First-principles data

[r2SCAN meta-GGA] Sr2ZnGa3Al4 [P-4m2]: NN Ga–Al separation = 2.57 Å, NN Zn–Al separation = 2.61 Å, NN Sr–Al separation = 3.34 Å
[r2SCAN meta-GGA] CaRh2Ga3 [P6/mmm]: L* (CIELAB colour) = 79, color coordinate a* = 3, b* = 12, chroma (C*_ab) = 12
[r2SCAN meta-GGA] Cd3ZnF8 [Pm-3m]: conduction-band effective mass = 0.41 m_0
[r2SCAN meta-GGA] Sc3Zr2In4 [C2/m]: second-order elastic constant C46 = -23.5 GPa
[r2SCAN meta-GGA] Ta3Fe3N [Fd-3m]: bulk modulus K = 243 GPa
[r2SCAN meta-GGA] BaPbTeO6 [P312]: ΔE_hull = 0.0 meV atom⁻¹, cohesion energy = 4.33 eV per atom, crystallographic density D_x = 6.29 g/cm³, formation energy E_f calculated with spin–orbit coupling (SOC) = -1.612 eV per atom
[r2SCAN meta-GGA] Mg2Rh2IrZn5 [P4/mbm]: Rh-4d N(E_F) per eV per Rh atom = 0.56, Ir-5d N(E_F) per eV per Ir atom = 0.98, Zn-3d N(E_F) per eV per Zn atom = 0.009
[r2SCAN meta-GGA] AgTeF5 [C2/c]: splitting of the top two valence bands = 0.50 eV
[r2SCAN meta-GGA] CoZr6N4 [Cmcm]: second-order elastic constant C44 = 110 GPa, second-order elastic constant C55 = 131 GPa, second-order elastic constant C66 = 142 GPa
[r2SCAN meta-GGA] Pt2CuSn [P4/mmm]: ε_2 at 3 eV excluding the intraband (Drude) term = 14, ε_2 at 5 eV excluding the intraband (Drude) term = 7.4
[r2SCAN meta-GGA] ScRhB4 [Cmmm]: worst-axis ρ_0λ = 22.7 ×10⁻¹⁶ Ω m²
[r2SCAN meta-GGA] Pr3Ni2Ga2 [Pbcm]: worst-axis ρ_0λ = 57.9 ×10⁻¹⁶ Ω m²